DFT results

| Compound | Space group | Case | Method | Remark | Result |
|---|---|---|---|---|---|
| Ti2CoCu | P4mm | - | r2SCAN | - | density of states within about 0.4 eV of the Fermi energy 0.847 states/eV per atom; spin polarization near the Fermi level -27.52 %; maximum local spin moment 1.458 μB |
| β-PbO2 | P4_2/mnm | Cu dopant on a Pb site, substituted fraction x = 1/8 | MACE-MPA-0 (machine-learned potential) | - | substitutional energy 3.14 eV |
| Ca2Au3Zn4Sn | C222 | Pd dopant on an Au site (8-fold site), substituted fraction x = 1/9 | r2SCAN | - | density of states within about 0.4 eV of the Fermi energy 0.386 states/eV per atom |
| NaBaAgSnSe4 | I-4 | (100) surface, 11.1 Å film | HSE06 | - | surface energy γ 0.22 J/m² |
| Zr2Ta3Ge4 | P21/c | - | HSE12 | - | density of states within about 0.4 eV of the Fermi energy 0.271 states/eV per atom |
| Nb2Rh | I4/mcm | (101) slab, t_film = 6.0 Å | HISS | - | theoretical bandgap energy 0.00 eV |
| CdVO3 | Pnma | (100) surface, 21.4 Å film | HSE06 | - | average nearest-neighbor distance 1.862 Å; extent of the slab's atomic coordinates along the surface normal 19.62 Å; shortest interatomic distance d_min 1.651 Å |
| TiWCr2N2 | P4mm | C dopant on a N site (next to 1 Cr, 1 Ti and 4 W), substituted fraction x = 1/8 | r2SCAN | - | density of states within about 0.4 eV of the Fermi energy 0.401 states/eV per atom |
| WCrB | Pnma | - | PBEsol | - | volume per atom 10.6 Å^3/atom |
| Ir2AuTe4 | Fd-3m | neutral Ir monovacancy, supercell size: 56 atoms, reference: pure elements | GAM | - | formation energy 1.44 eV |
| K2H6SnO6 | R-3 | neutral H monovacancy, supercell size: 60 atoms, reference: pure elements | WC | doubtful: it includes the strain energy of another functional's geometry | formation energy 3.19 eV |
| Ag2HgSnOTe3 | Cm | - | r2SCAN | - | volume per atom 28.5 Å^3/atom |